Simulation summary

| formula | symmetry | case | functional | remark | result |
|---|---|---|---|---|---|
| otherwise H-passivated Si(001)-(2×1) surface | - | band of the symmetric Ge-H stretch of GeH3 bonded to Ge (one mode per cell) at the reacting site after the step Ge2H6(g) → GeH3* + GeH3* (at the two atoms of one dimer (bare Si and bare Ge)), 2.4 nm² cell | r2SCAN+rVV10 | not checked against measurements; the product may have lower forms | per-cell infrared absorption intensity for light polarized normal to the surface 41 km/mol |
| amorphous Ga-Zn oxide (Ga:Zn = 5:1) | - | Ga atom (bonded to 4 O; 3.76 Å from the defect) at an O vacancy with two H 2.7 and 4.2 Å away (charge +2; as one H on metal and a hydroxyl; the missing O was bonded to 3 Ga; the metals nearest to the vacant site are Ga at 2.0 Å, Ga at 2.1 Å, Ga at 2.4 Å, Ga at 2.8 Å and Ga at 3.4 Å) | LAK on r2SCAN geometries | such values missed their lab check; a learned potential made the glass | NQCC C_Q for Ga-71 -8.7 MHz |
| clean wz-ZnO(10-10) surface | - | ordered monolayer of the carboxylic acid C3H6O2 (R-COOH → RCOO* + H*, R = ethyl, H* on a surface anion), 3.98 molecules per nm², 2 per cell | rev-vdW-DF2 | not checked against measurements | energy of reaction per attached molecule starting from the unfunctionalised substrate and the gas (negative if downhill) -2.19 eV; monolayer formation energy per unit area from the uncoated surface and the gas (negative if favourable) -8.7 eV/nm² |
| monolayer boron phosphide on a polar monolayer of α-In2Se3-type Ga2Se3 | - | 2×2 on √3×√3 cells, rotated by 30°, the polar layer strained to fit, the polar layer's dipole away from boron phosphide, which lies on its sixfold side | rev-vdW-DF2 with spin-orbit coupling | not checked against measurements | valence band offset (boron phosphide's edge minus the polar layer's) 0.323 eV; valence band edge of boron phosphide relative to the vacuum below the polar layer -4.475 eV; conduction band offset (boron phosphide's edge minus the polar layer's) 0.798 eV; conduction band edge of boron phosphide relative to the vacuum below the polar layer -3.047 eV |
| aqueous H<sub>3</sub>O⁺-assisted acid hydrolysis of the Si-H bond in the Si model cluster SiH<sub>2</sub>(SiH<sub>3</sub>)-H | - | 3 further explicit waters, etchant at 1 mol/L, direct path with no adduct | PBE0-D3(BJ)/SMD//B3LYP-D4 | this method missed its lab check; probably too high, as the hydronium must stay beside the bond | Gibbs free energy of the reactant complex relative to the separated reactants at 25 °C 30.5 kJ/mol; ΔG‡ vs. separated reactants (Si–O formation, Si–H cleavage, 2 H transfers, 25 °C) 127.0 kJ/mol |
| uncovered (110) face of molybdenum | - | band of the antisymmetric deformation of CH3 bonded to C (4 modes per cell) at the reacting site after the step AlMe2(OiPr) → AlMe(OiPr)* + Me*, 1.1 nm² cell | r2SCAN+rVV10 | not checked against measurements; the product may have lower forms | per-cell infrared absorption intensity for light polarized normal to the surface 5.9 km/mol |
| germanium (110), monolayer hydrogen-terminated (one H per top Ge atom), after 0.7 H per nm² are replaced by bromine | - | reaction H(surface) + HBr(g) → Br(surface) + H2(g), 1.36 nm² cell | HSE06//r2SCAN+rVV10 | r2SCAN+rVV10 missed its lab check on metals | cumulative average reaction energy up to this coverage, starting from zero -0.67 eV |
| uncovered (110) face of tungsten | - | surface W atom (bonded to 10 W, and to O and C of the adsorbate; level with the adsorbate-free surface's top heavy atom; one of 2 alike) beside intact adsorbed CoCp(CO)2, coverage 0.88 per nm² | r2SCAN+rVV10 | at best metastable, as a reacted form is lower | smallest bond length d(W–W) 2.70 Å; largest bond length d(W–W) 3.21 Å; W(surface)-O(adsorbate) bond distance 2.15 Å; W(surface)-C(adsorbate) bond distance 2.19 Å |
| bare tetragonal SrTiO<sub>3</sub>(001), SrO-ended, after 2.5 O per nm² were each replaced by 2 Cl | - | 1.21 nm² cell | r2SCAN+rVV10 | a rebuilt layer, which a real surface needn't reach | average Bader charge before modification on lifted surface Sr bonded to 4 added Cl 1.61 e; ⟨q<sub>Bader</sub>⟩ after modification, lifted surface Sr bonded to 4 added Cl 1.64 e; d<sub>avg</sub> of uncleaved strontium–oxygen back bonds before the surface is modified (surface Sr subsequently raised and coordinated by 4 added Cl) 2.759 Å; average post-modification Sr–O bond distance over the unbroken backbonds of lifted surface Sr coordinated to 4 added Cl 2.449 Å |
| amorphous InGaZnO_x (In/Ga/Zn molar ratio 1/2/1) | - | O atom (bonded to 1 In, 1 Ga and 1 Zn; 3.05 Å from the defect) at an O vacancy holding one H (charge +1; as H on metal; the missing O was bonded to 1 In and 2 Ga; nearest metals Ga at 1.8 Å, In at 2.3 Å, Zn at 2.8 Å, Zn at 2.8 Å and Zn at 3.1 Å) | r2SCAN | such values missed their lab check; a learned potential made the glass | electric quadrupole coupling constant C_Q of the O-17 nucleus 5.33 MHz; asymmetry parameter η of the electric field gradient tensor 0.28 |
| α-cristobalite SiO2(101) with 4.9 single silanols per nm² | - | band of the Si-O stretch of OH bonded to Si (mixed with the bend of OH bonded to Si; motion of the slab's own bonds; the higher in wavenumber of 2 such; one mode per cell) at the reacting site before the step O-HfCl2(OH)* + H2O → O-HfCl(OH)2* + HCl (earlier: HfCl4 binds at O-H and loses Cl as HCl, then H2O replaces the grafted group's Cl with OH, releasing HCl), 1.6 nm² cell | PBEsol | - | mean internuclear distance r of the bonds taking part in the stretch 1.620 Å |
| hafnon (hafnium orthosilicate) | - | F dopant on an O site complexed with an O vacancy defect, charge 0, spin 1/2, about Cs symmetry, nucleus: Hf with 6 O at 2.09 to 2.26 Å and 1 F at 2.27 Å, 3.05 Å from the atom with the most spin | PBEsol on HSE06 geometries | hardly checked against measurements for such a metal; this charge is never the stable one; the orbital term is left out, and may be large; the isotropic part lacks core polarization | isotropic hyperfine coupling constant of ¹⁷⁷Hf 122 MHz; ¹⁷⁷Hf dipolar HFC A<sub>dip</sub> (A∥ = A<sub>iso</sub> + 2A_dip) 9.01 MHz |
| H* on O-precovered, Si-terminated tetragonal WSi<sub>2</sub>(112) (7.2 O/nm²) | - | 1.24 nm² cell | RPBE//rev-vdW-DF2 | the same calculation in rev-vdW-DF2 missed its lab check on clean surfaces; the surface itself rearranges; the layer rearranges into a lower form than its reference; the search may have missed a lower arrangement of the layer; may include a further rebuilding of the surface | ΔE<sub>f</sub> (vs. H<sub>2</sub>(g)) -0.36 eV; change in E<sub>ads</sub> with respect to the pristine surface (positive = less strongly bound) 0.16 eV |
| hydroxylated monoclinic HfO2(-111), with 2.3 terminal OH, 2.3 bridging OH and 2.3 H2O per nm² | - | surface O atom (bonded to N of the adsorbate; 1.4 Å above the adsorbate-free surface's top heavy atom) beside reacted NF3 (split into FNO (with O from the slab, with no bond to the surface) and 2 × F (on Hf)), coverage 0.76 per nm² | r2SCAN+rVV10 | other products may be lower | O(surface)-N(adsorbate) bond distance 1.10 Å |
| reaction SiCH3* → CH3* + Si* on Sc/Si-terminated ScSi(010) (axes c < a < b) | - | - | RPBE//rev-vdW-DF2 | not checked against measurements | energy change of the surface reaction, each species adsorbed on its own -0.45 eV |
| β-Si3N4 | P63/m | C on Si's site next to Ge on Si's site, in its lowest form at each charge | r2SCAN | not checked against measurements | relaxation volume ΔV<sub>rel</sub> of the -1 charge state, Fermi energy at the valence band edge 0.3 Å3; relaxation volume ΔV<sub>rel</sub> of the -1 charge state, Fermi energy at the conduction band edge -2.0 Å3 |
| γ-InSe (R3m) doped with Si on 3.12% of the In sites (5.3×10²⁰ cm⁻³) | - | bulk layered crystal, periodic array of neutral dopants, site beside 3 Se and 1 In (in its layer's upper half, along z), at the undoped r2SCAN+rVV10 lattice, site symmetry 3m, no spin-orbit coupling | LAK on r2SCAN+rVV10 geometries | not checked against measurements; another form is close in energy, and other methods may prefer it; the sampled k-points may miss some valleys | E<sub>F</sub> − E<sub>C</sub> (undoped host with the same number of electrons in jellium) 0.650 eV |
| Co at the [1-10] Σ19 (331) symmetric tilt GB in fcc Cu | - | substituting for Cu, 3.59 solute atoms per nm² | LDA | the solute's site lies off the boundary plane | moment on the Co solute atom 1.33 μ_B |
| amorphous InGaZnO_x (In/Ga/Zn molar ratio 2/1/3) | - | Ga atom (bonded to 4 O; 1.38 Å from the defect) at an O vacancy (charge +2; the missing O was bonded to 2 Ga and 1 Zn; nearest metals Ga at 1.4 Å, Zn at 2.2 Å, Ga at 2.5 Å, Zn at 2.7 Å and Zn at 2.8 Å) | LAK on r2SCAN geometries | such values missed their lab check; a learned potential made the glass; includes a lasting rearrangement of the glass | NQCC C_Q for Ga-71 9.9 MHz |
| gas-phase proton-transfer reaction HfH<sub>3</sub>(CH<sub>3</sub>O) + H<sub>2</sub> → HfH<sub>4</sub> + CH<sub>3</sub>OH | - | - | collision-limit rate theory on PW6B95-D3(BJ)//ωB97X-D3(BJ) | the same calculation in ωB97M-V missed its lab check on rates; no saddle was found, and the real rate may be far lower | upper-bound log₁₀[k<sub>∞</sub>(100 °C)/(cm³ molec⁻¹ s⁻¹)] -38.9; upper-bound log₁₀[k<sub>∞</sub>(200 °C)/(cm³ molec⁻¹ s⁻¹)] -32.3; upper-bound log₁₀[k<sub>∞</sub>(300 °C)/(cm³ molec⁻¹ s⁻¹)] -28.1; upper-bound log₁₀[k<sub>∞</sub>(400 °C)/(cm³ molec⁻¹ s⁻¹)] -25.1 |
| the reaction SiH4* + I* → SiH3* + HI* on Si-terminated TaSi2(10-12) precovered with 6.5 I per nm² | - | 1.53 nm² cell | r2SCAN+rVV10//rev-vdW-DF2 | the same calculation in rev-vdW-DF2 missed its lab check on clean surfaces' barriers; the surface itself rearranges; an adsorbed state may be short-lived; the barrier may be far too high, as the path may not begin at the reactant's lowest pose; the search may have missed a lower arrangement of the layer | E<sub>act</sub> vs. separately adsorbed reactants 1.36 eV |
| GaN(0001) with 75% of the surface Ga atoms terminated by NH<sub>2</sub> and 25% by NH<sub>3</sub>, after adsorption of 1.0 HCl/nm² | - | removal of one surface atom as NH3(g), 1.05 nm² cell | HSE06//r2SCAN+rVV10 | not checked against measurements; a rebuilt layer, which a real surface needn't reach; an upper bound; the polar slab has an unscreened field | removal energy at the easiest site found, with any ligands taken from the surface 0.75 eV |
| clean Al(111) single-crystal surface | - | ordered monolayer of the alcohol C10H5F17O (R-OH → RO* + ½ H2, R = 1H,1H,2H,2H-perfluorodecyl), 2.9 molecules per nm², 1 per cell | BEEF-vdW on rev-vdW-DF2 geometries | this kind of calculation missed its lab check; such changes were mostly too negative; a thicker slab binds a little more weakly | WF shift vs. uncoated substrate -0.61 eV |
| transition state no. 3 for aqueous Si-N bond cleavage of the SiCN cluster model Si(CH<sub>3</sub>)(NH<sub>2</sub>)<sub>2</sub>-NHSiH<sub>3</sub> by H<sub>3</sub>PO<sub>4</sub> with a H<sub>3</sub>O⁺ ion | - | 3 further explicit waters, etchant at 1 mol/L, its parts already together, associative path; at this point: Si-N breaks | B3LYP-D4/C-PCM | - | Si–N distance to the leaving group 3.134 Å; modulus of the imaginary frequency ω<sub>i</sub> 46 cm^-1 |
| amorphous-phase Ga<sub>2</sub>O<sub>3</sub> | - | Ga atom (bonded to 5 O; 2.81 Å from the defect) at an O vacancy holding one H (charge -1; as H on metal; the missing O was bonded to 3 Ga; nearest metals Ga at 1.4 Å, Ga at 1.7 Å, Ga at 2.1 Å, Ga at 3.1 Å and Ga at 3.5 Å) | r2SCAN | such values missed their lab check; a learned potential made the glass; metals trap two of the electrons | NQCC C_Q for Ga-71 20.2 MHz; asymmetry parameter η of the electric field gradient tensor 0.82 |
| water attack on cluster-modeled SiGe (GeH<sub>2</sub>(SiH<sub>3</sub>)-SiH<sub>3</sub>) with Ge-Si bond rupture in aqueous solution | - | 2 further explicit waters, in pure water, direct path with no adduct | r2SCAN-D4/SMD//B3LYP-D4 | this method missed its lab check; the change with temperature is unreliable; ωB97M-V's barriers for Ge and SiGe are far above those from measured etch rates | base-10 logarithm of the per-bond Eyring rate (s⁻¹) in neat water at 80 °C -18.2; base-10 logarithm of the per-bond Eyring rate (s⁻¹) in neat water at 160 °C -13.9 |
| tetragonal germanium oxide | - | Ga dopant on a Ge site complexed with a Si dopant on a Ge site, charge 0, spin 1/2, about Cs symmetry, nucleus: Ga with 6 O at 1.89 to 2.08 Å, part of the defect, 2.08 Å from the atom with the most spin | DD-PBE0 on HSE06 geometries | - | ⁶⁹Ga quadrupole coupling constant 15.3 MHz; atomic spin population (Voronoi partitioning) -0.005 electrons |
| iridium monosilicide | Pnma | Cr dopant on a Si site | RPBE on r2SCAN geometries | not checked against measurements | dissolution energy of Cr with elemental bulk Cr and Si as reference states 2.32 eV |
| second intermediate in the aqueous cleavage of the Si-N bond of Si(NHSiH3)F2-NHSiH3 (a cluster model of silicon nitride) by HF2⁻ with NH4⁺ | - | 3 further explicit waters, etchant at 1 mol/L, its parts already together, associative path; at this point: adduct | B3LYP-D4/C-PCM | - | Si–N distance to the leaving group 1.707 Å |
| bare Ni(111) | - | ordered monolayer of the amine C6H7N (R-NH2 → RNH2*, R = phenyl), 3.85 molecules per nm², 2 per cell | BEEF-vdW on rev-vdW-DF2 geometries | not checked against measurements; uncertain by about 0.2 μB | change in the ferromagnetic slab's spin magnetic moment on monolayer formation -0.2 μB per molecule |
| loss of one H atom from adsorbed Ir(CH<sub>2</sub>CHCH<sub>2</sub>)<sub>3</sub> to the Ir(111) surface, leaving Ir(CH<sub>2</sub>CHCH<sub>2</sub>)<sub>2</sub>(CH<sub>2</sub>CCH<sub>2</sub>)* and H*, at a CO precoverage of 5.6 per nm² | - | 1.61 nm² cell | r2SCAN+rVV10//rev-vdW-DF2 | the same calculation in rev-vdW-DF2 missed its lab check on clean surfaces' barriers; the barrier may be too low, as DFT didn't follow the whole path | activation energy (E<sub>a</sub>) relative to the adsorbed reactant state 0.55 eV |
| NbAl3 | I4/mmm | D022 structure, in tension along [100], other stresses relaxed | r2SCAN | - | small-strain Young's modulus 225 GPa |